Calculated properties

Sc4SiS2 [Cmmm], (010) surface / r²SCAN / surface energy per unit area: 0.81 J/m^2
bismuth antimonide(011̄2) surface [R3m, rhombohedral] / r2SCAN+rVV10 / surface energy per unit area: 0.44 J/m^2
KLiBeF₄(101̄0) surface [P6₃, hexagonal] / r²SCAN / surface energy per unit area: 0.50 J/m^2
Hg3ZnTe4 [I-42m], (102) surface / r²SCAN / surface energy per unit area: 0.19 J/m^2
LaAlSi₂(0001) surface [P3̄m1, trigonal] / r²SCAN / surface energy per unit area: 0.86 J/m^2
MnZnGa(101̄1) surface [P6₃/mmc, hexagonal] / r²SCAN / surface energy per unit area: 1.08 J/m^2
In2BiSe [P-3m1], (11-20) surface / r2SCAN+rVV10 / surface energy per unit area: 0.36 J/m^2
Sr₃Ni₂H₉(103) surface [I4/mmm, tetragonal] / r²SCAN / surface energy per unit area: 0.70 J/m^2
Th₂NbB₆C₃(0001) surface [P6/mmm, hexagonal] / GGA-PBEsol / surface energy per unit area: 2.64 J/m^2
YPd₁₅Sn₄(112) surface [P4/mmm, tetragonal] / r²SCAN / surface energy per unit area: 1.47 J/m^2
In₈As₇P(311) surface [F4̄3m, cubic] / r²SCAN / surface energy per unit area: 0.74 J/m^2
Sr2Cu6P5 [I4/mmm], (116) surface / r²SCAN / surface energy per unit area: 0.78 J/m^2
antifluorite rubidium monoxide(331) surface / r²SCAN / surface energy per unit area: 0.25 J/m^2
SrV₂O₅(021) surface [Pmmn, orthorhombic] / r²SCAN / surface energy per unit area: 0.85 J/m^2
Ba2CuOsO6 [I4/mmm], (301) surface / r²SCAN / surface energy per unit area: 0.73 J/m^2
PbAl₂O(BO₃)₂(0001) surface [R32, rhombohedral] / r²SCAN (remark: may be polar) / surface energy per unit area: 1.90 J/m^2
NaYZn2F8 [I422], (112) surface / r²SCAN / surface energy per unit area: 0.42 J/m^2
Hf3Zr2Ni2 [Cmmm], (100) surface, no spin / r²SCAN / surface energy per unit area: 1.82 J/m^2
SrFeSbO₅(102̄) surface [C2/c, monoclinic] / r2SCAN+U / surface energy per unit area: 1.23 J/m^2
Al₅As₃S₃(132) surface [Pmm2, orthorhombic] / r²SCAN / surface energy per unit area: 0.77 J/m^2
SrIn₂I₈(201) surface [C2/m, monoclinic] / r2SCAN+rVV10 / surface energy per unit area: 0.16 J/m^2
Fe₆Ga₂B(211) surface [Fm3̄m, cubic] / r²SCAN / surface energy per unit area: 1.88 J/m^2
Ag₂In₂SeS₃(111̄) surface [C2, monoclinic] / r2SCAN+rVV10 / surface energy per unit area: 0.54 J/m^2
Ba₂CdAs₂(021) surface [Cmc2₁, orthorhombic] / r2SCAN+rVV10 (remark: may be polar) / surface energy per unit area: 0.74 J/m^2
Mn₂Ga₅(210) surface [P4/mbm, tetragonal] / r²SCAN / surface energy per unit area: 0.98 J/m^2
strontium hydroxide(100) surface [Pnma, orthorhombic] / r²SCAN / surface energy per unit area: 0.32 J/m^2
CNS₂F₅(11̄0) surface [P1̄, triclinic] / r2SCAN+rVV10 / surface energy per unit area: 0.10 J/m^2
AuInTe2 [I-42d], (101) surface / r2SCAN+rVV10 (remark: perhaps lowered by a distortion) / surface energy per unit area: 0.31 J/m^2
Ca₂MoO₅(111) surface [C2, monoclinic] / r²SCAN / surface energy per unit area: 0.77 J/m^2
GaSiO3 [P-31m], (10-10) surface / r2SCAN+rVV10 / surface energy per unit area: 1.54 J/m^2
Ba₃FeSbO₇(001) surface [I4mm, tetragonal] / r2SCAN+U (remark: may be polar) / surface energy per unit area: 0.60 J/m^2
Sc2CuSi2 [P4/mbm], (100) surface / r²SCAN / surface energy per unit area: 1.60 J/m^2